compound & space group & case & method & remark & result \\
\hline
double perovskite Sr2AlTaO6 & Fm-3m & - & DD-RSH-CAM & - & median energy of the optical transitions 12.58 eV \\
Cs2Cu2SnTe4 & C222 & - & DFT-r2SCAN & - & median energy of the optical transitions 3.208 eV \\
LiLuH4 & I4_1/a & - & DFT-PBEsol & - & median energy of the optical transitions 5.999 eV; hole mass (harmonic mean over directions) 0.734 m_e \\
CaNiF6 & R-3 & +2.4% equibiaxial strain in (11-20) & DFT-r2SCAN & - & median energy of the optical transitions 5.227 eV; energy relative to the unstrained cell 1.762 meV/atom; mean in-plane stress, positive in tension 1.340 GPa \\
2H-WTe2 & P63/mmc & -0.75% uniaxial strain along [11-20] & rev-vdW-DF2 & - & median energy of the optical transitions 3.320 eV; energy relative to the unstrained cell 0.600 meV/atom; uniaxial stress, positive in tension -0.985 GPa \\
Au2GaAsSe4 & I-4 & on the lattice of Ag2GaAsSe4 & DFT-r2SCAN & - & median energy of the optical transitions 2.238 eV \\
PbN3I & P2_1/m & - & G0W0+BSE & - & median energy of the optical transitions 4.979 eV \\
2H-AgAlO2 & - & +1.2% equibiaxial strain in (11-20) & HSE06+BSE & - & median energy of the optical transitions 5.189 eV \\
BaVSbO6 & P312 & - & DFT-PBEsol & - & median energy of the optical transitions 5.963 eV \\
HgPbS & P3m1 & - & DFT-r2SCAN & - & median energy of the optical transitions 3.039 eV \\
CsSrBi & P4/nmm & at 2 GPa & HSE06+BSE & - & median energy of the optical transitions 3.249 eV \\
Sr2MgCl6 & C2/m & - & DFT-r2SCAN & - & median energy of the optical transitions 10.13 eV \\
Al2B6N5P3 & P3m1 & +2% uniaxial strain along [1-100], other dimensions held & DFT-r2SCAN & - & median energy of the optical transitions 7.600 eV; energy relative to the unstrained cell 4.001 meV/atom; uniaxial stress, positive in tension 6.214 GPa \\
Mg2InSbO6 & R3 & ε_[0001] = -1%, uniaxial & DFT-r2SCAN & - & median energy of the optical transitions 9.876 eV; energy relative to the unstrained cell 0.889 meV/atom; uniaxial stress, positive in tension -2.249 GPa \\
monteponite (CdO) & - & - & r2SCAN+rVV10 & - & median energy of the optical transitions 5.682 eV \\
2H-WSe2 & P63/mmc & +3.38% shear strain between [1-100] and [11-20] & HSE06+BSE & - & median energy of the optical transitions 3.915 eV \\
PbTiAs2O8 & P-3 & - & DFT-PBEsol & - & median energy of the optical transitions 6.210 eV; hole mass (harmonic mean over directions) 2.736 m_e \\
NaLiRaSnSe4 & I-4 & -1.6% equibiaxial strain in (001) & DFT-r2SCAN & - & median energy of the optical transitions 5.796 eV; energy relative to the unstrained cell 3.032 meV/atom; mean in-plane stress, positive in tension -1.063 GPa \\
CuCd2GaS4 & Pmn2_1 & lattice fixed to that of CuCd2GaSe4 & DFT-r2SCAN & - & median energy of the optical transitions 4.986 eV \\
monoclinic Y2O3 & C2/m & - & DFT-PBEsol & - & median energy of the optical transitions 8.672 eV \\
Al4N3P & Cm & lattice fixed to that of Ga4N3P & DFT-r2SCAN & - & median energy of the optical transitions 6.972 eV \\
MgCdSe2 & Amm2 & -0.5% equibiaxial strain in (100) & SOGGA & - & median energy of the optical transitions 5.290 eV; energy relative to the unstrained cell 0.234 meV/atom; mean in-plane stress, positive in tension -0.162 GPa \\
YbI2 & Pnnm & under +1.8% shear between [001] and [100] & DFT-PBEsol & - & median energy of the optical transitions 6.498 eV; energy relative to the unstrained cell 0.291 meV/atom; shear stress 0.135 GPa \\
Zr2Pt2S3Se5 & Pm & - & r2SCAN+rVV10 & - & median energy of the optical transitions 2.726 eV \\
La2MoO6 & I-42m & - & DFT-r2SCAN & - & median energy of the optical transitions 8.223 eV \\
Li2YLuS4 & I-4m2 & - & r2SCAN-L & - & median energy of the optical transitions 6.180 eV \\
Mg3BN3 & P4/mmm & -2% equibiaxial strain in (001) & DFT-r2SCAN & - & median energy of the optical transitions 7.992 eV; energy relative to the unstrained cell 8.731 meV/atom; mean in-plane stress, positive in tension -6.635 GPa \\
Fr2NiH4 & I4/mmm & - & DFT-PBEsol & - & median energy of the optical transitions 6.209 eV \\
Cu4Hf2Se5S & Pm & - & DFT-PBEsol & - & median energy of the optical transitions 3.083 eV \\
MgBeZn2S4 & I-42m & - & DFT-PBEsol & - & median energy of the optical transitions 6.442 eV \\
CsAgCdTe2 & I-4m2 & - & mTASK & - & median energy of the optical transitions 6.136 eV \\
InSe & Pnnm & - & DFT-r2SCAN & doubtful: it relaxed to a cell whose proportions differ from the given one's by over 8% & median energy of the optical transitions 3.812 eV \\